[ωB97M-V//ωB97X-D3(BJ)] the gas-phase dissociation Zr(NMe2)(OH)3 → Zr(OH)3 + NMe2 (remark: not checked against measurements): bond dissociation energy at 0 K = 3.65 eV
[GGA-PBEsol] cubic Laves phase YRh2, at the r2SCAN equilibrium geometry: mean Fermi velocity = 4.25 ×10⁵ m/s
[r²SCAN] gallium nitride, Ge-H pair (Ge_Ga–H_i), q = 0, point group Cs: bond length H-Ge (at the defect) = 1.659 Å, net spin moment = 0 μB
[HSE06 ΔSCF on r2SCAN geometries] amorphous In-Ga-Zn oxide (In:Ga:Zn = 1:3:2), O atom (of those within 4 Å) whose 1s level changes most at interstitial H (charge -1) (remark: not checked against measurements; a learned potential made the glass; without the cell's charged background, about 0.2 eV higher per unit of positive charge; some sites aren't minima in HSE06; some sites include a lasting rearrangement of the glass; most sites probably have a lower form): core-level O 1s binding-energy shift (relative to its element's mean in the defect-free film, mean over 20 sites) = -0.25 eV, core-level O 1s binding-energy shift (relative to its element's mean in the defect-free film, lowest of 20 sites) = -1.14 eV, core-level O 1s binding-energy shift (relative to its element's mean in the defect-free film, highest of 20 sites) = 0.33 eV, core-level O 1s binding-energy shift (relative to its element's mean in the defect-free film, mean over the 7 sites where it's bonded to 2 Ga and 1 Zn) = -0.03 eV, core-level O 1s binding-energy shift (relative to its element's mean in the defect-free film, mean over the 4 sites where it's bonded to 1 In, 1 Ga and 1 Zn) = -0.60 eV, core-level O 1s binding-energy shift (relative to its element's mean in the defect-free film, mean over the 3 sites where it's bonded to 1 In, 1 Ga and 2 Zn) = -0.43 eV
[rev-vdW-DF2//r2SCAN+rVV10] clean (110) facet of Mo, reaction H2 → H* + H*, cell footprint 1.12 nm² (remark: r2SCAN+rVV10 missed its lab check on barriers): activation barrier (from the adsorbed state) = 0.07 eV, transition-state energy (relative to the separated reactants) = -0.34 eV
[scalar-relativistic r2SCAN] vanadium–indium neutral-atom pair in isolation, lowest-energy spin-unrestricted solution found: expectation value of S² (0.25 Å apart) = 2.01, expectation value of S² (0.3 Å apart) = 2.01, expectation value of S² (0.35 Å apart) = 2.01, expectation value of S² (0.4 Å apart) = 2.01, expectation value of S² (0.45 Å apart) = 2.01, expectation value of S² (0.5 Å apart) = 6.00
[harmonic transition-state theory on rev-vdW-DF2] the reaction CH3OH* → CH2OH* + H* on Ru(10-15) (remark: this method missed its lab check on barriers): log10 of the forward rate constant in s⁻¹ (200 °C) = 9.0, log10 of the forward rate constant in s⁻¹ (300 °C) = 9.5, log10 of the forward rate constant in s⁻¹ (400 °C) = 9.8, log10 of the backward rate constant in s⁻¹ (300 °C, per site at unit coverages) = 5.3, log10 of the reaction probability per collision from the gas (300 °C) = 0.0
[rev-vdW-DF2//r2SCAN+rVV10] CoCp2 adsorbed on Si(100)-(2×1), with one Cl on each dimer atom, coverage 0.85 × 10¹⁴ cm⁻², molecular state (remark: not checked against measurements; the gap nearly closes, so it's sensitive to the cell and method): adsorption energy (negative if bound) = -0.95 eV
[r2SCAN+rVV10] hydroxylated anatase TiO2(001), with 4.7 terminal OH per nm², surface Ti atom (bonded to 5 O, and to O of the adsorbate; 1.5 Å below the adsorbate-free surface's top heavy atom) beside the adsorbed product of the step O-H* + MoO2Cl2 → O-MoO2Cl* + HCl, coverage 0.78 per nm² (remark: the real surface's full reconstruction is left out; the product may have lower forms): shortest bond length Ti-O = 1.79 Å, longest bond length Ti-O = 2.24 Å, bond length Ti-O (to the adsorbate) = 1.93 Å
[ωB97M(2) with measured sublimation enthalpies and rev-vdW-DF2's formation energy of the solid] reaction Ru(C6H6)(chd)(g) + 6 AlH3(N(CH3)3)(g) → RuAl6(s) + 2 C6H6(g) + 6 N(CH3)3(g) + 10 H2(g), chd: 1,3-cyclohexadiene (remark: the same calculation in ωB97M-V missed its lab check): reaction enthalpy at 298 K = -1.65 eV
[HSE] interstitial N2 molecule in a-InGaZnO of composition In:Ga:Zn = 1:4:1, n-type limit with E_F at the CBM, vs. N2 gas (remark: a learned potential made the glass; not checked against measurements; without dispersion): standard deviation over sites beside voids of the formation energy (charge 0) = 0.48 eV
[r²SCAN] single O atom inserted into amorphous Ru50Ta50, in one cell, at the highest saddle of the easiest endless path, with nearby atoms Ta 2.00, Ta 2.04, Ru 2.10 Å away (remark: a learned potential made the glass): Bader charge of O = -1.25 e, rough partial volume of O = 8.8 Å³, largest displacement of a host atom (one of Ru) = 0.99 Å